Computed values

amorphous InGaZnO4 of low density (5.24 g/cm³), O atom (bonded to 3 In; 3.32 Å from the defect) at an O vacancy (charge 0; the missing O was bonded to 1 In and 2 Zn; nearest metals Zn at 1.6 Å, In at 1.8 Å, Zn at 2.1 Å, Zn at 3.8 Å and In at 4.0 Å) by LAK on r²SCAN geometries (remark: such values missed their lab check; a learned potential made the glass) -> oxygen-17 quadrupolar coupling C_Q 3.82 MHz
amorphous InGaZnO_x (In/Ga/Zn molar ratio 5/1/6), O atom (bonded to 2 In and 2 Zn at 2.02 to 2.36 Å), pristine structure from quench run 4 by r²SCAN with semicore states (remark: such values missed their lab check; a learned potential made the glass; the sign means little, as η is near 1) -> oxygen-17 quadrupolar coupling C_Q 2.48 MHz
amorphous InGaZnO_x (In/Ga/Zn molar ratio 4/2/3), O atom (bonded to 1 In, 1 Ga and 2 Zn at 1.88 to 2.18 Å), pristine structure from quench run 5 by r²SCAN (remark: such values missed their lab check; a learned potential made the glass) -> oxygen-17 quadrupolar coupling C_Q -2.82 MHz, η (EFG) 0.19
amorphous ternary oxide containing indium and gallium in a mole ratio of 1 to 1, O atom (bonded to 2 In and 1 Ga; 3.10 Å from the defect) at interstitial H (charge -1; as H on metal; nearest metals Ga at 1.6 Å, In at 1.9 Å, Ga at 2.7 Å, In at 2.9 Å and Ga at 3.0 Å) by HSE06 on r²SCAN geometries (remark: such values missed their lab check; a learned potential made the glass; usually not the lowest form at this charge) -> oxygen-17 quadrupolar coupling C_Q 5.14 MHz
amorphous ternary oxide containing indium and zinc in a mole ratio of 1 to 2, O atom (bonded to 2 In and 2 Zn; 3.82 Å from the defect) at an O vacancy holding one H (charge +1; as H on metal; the missing O was bonded to 1 In and 2 Zn; nearest metals Zn at 1.9 Å, In at 2.0 Å, Zn at 2.0 Å, In at 3.2 Å and Zn at 3.3 Å) by LAK on r²SCAN geometries (remark: such values missed their lab check; a learned potential made the glass) -> oxygen-17 quadrupolar coupling C_Q -2.75 MHz
amorphous Ga-Zn oxide (Ga:Zn = 2:1), O atom (bonded to 1 Ga and 2 Zn; 3.40 Å from the defect) at an O vacancy holding one H (charge -1; as H on metal; the missing O was bonded to 3 Ga; nearest metals Ga at 1.4 Å, Ga at 1.6 Å, Ga at 2.2 Å, Ga at 3.4 Å and Zn at 3.4 Å) by LAK on r²SCAN geometries (remark: such values missed their lab check; a learned potential made the glass; metals trap two of the electrons, and in HSE06 such forms are almost never as stable as charge +1) -> oxygen-17 quadrupolar coupling C_Q -3.72 MHz
amorphous InGaZnO_x (In/Ga/Zn molar ratio 1/3/2), O atom (neighbours In at 2.11 Å (which has 5 O), Ga at 2.12 Å (5 O), Zn at 2.18 Å (5 O), In at 2.24 Å (3 O); 2.36 Å from the defect) at an O vacancy holding one H (charge -1; as H on metal; the missing O was bonded to 2 In, 1 Ga and 1 Zn; nearest metals In at 2.0 Å, In at 2.2 Å, Ga at 2.2 Å, Zn at 2.3 Å and Ga at 3.5 Å) by LAK on r²SCAN geometries (remark: such values missed their lab check; a learned potential made the glass; metals trap two of the electrons, and in HSE06 such forms are almost never as stable as charge +1) -> oxygen-17 quadrupolar coupling C_Q -2.84 MHz, η (EFG) 0.58
amorphous InGaZnO_x (In/Ga/Zn molar ratio 1/1/2), O atom (bonded to 1 In, 2 Ga and 1 Zn; 3.08 Å from the defect) at an O vacancy holding one H (charge +1; as H on metal; the missing O was bonded to 1 In and 2 Zn; nearest metals Zn at 1.8 Å, In at 2.0 Å, Zn at 2.8 Å, Zn at 2.9 Å and Zn at 3.0 Å) by r²SCAN (remark: such values missed their lab check; a learned potential made the glass) -> oxygen-17 quadrupolar coupling C_Q 3.43 MHz, η (EFG) 0.68